We ran r2SCAN on CaNF (C2/m, No. 12) and found that its hole effective mass along [010] is 1.7 m0 and its hole effective mass along the a axis is 6.0 m0.